{"compound": "Hf4TiS4Se6", "space_group": "P3m1", "system": "neutral Se vacancy (site 2 of 6), 45-atom cell", "method": "r2SCAN+D3(BJ)", "average outward relaxation of the first-neighbor shell around the defect [angstrom]": 0.276, "maximum host-atom displacement Δr_max [angstrom]": 0.301}
{"compound": "Pb₂HfRuO₆", "space_group": "I4/m", "system": "neutral O monovacancy (V(O)) (site 2 of 2), calculated in a cell of 30 atoms", "method": "r2SCAN", "average outward relaxation of the first-neighbor shell around the defect [angstrom]": 0.007, "maximum host-atom displacement Δr_max [angstrom]": 0.681}
{"compound": "Ta₄CoP", "space_group": "I422", "system": "neutral P monovacancy (V(P)), calculated in a cell of 24 atoms", "method": "r2SCAN", "average outward relaxation of the first-neighbor shell around the defect [angstrom]": -0.039, "maximum host-atom displacement Δr_max [angstrom]": 0.070}
{"compound": "VS2N3Br2", "space_group": "P-1", "system": "neutral S vacancy (site 1 of 2), 32-atom cell", "method": "r2SCAN+D3(BJ)", "average outward relaxation of the first-neighbor shell around the defect [angstrom]": -1.014, "maximum host-atom displacement Δr_max [angstrom]": 1.601}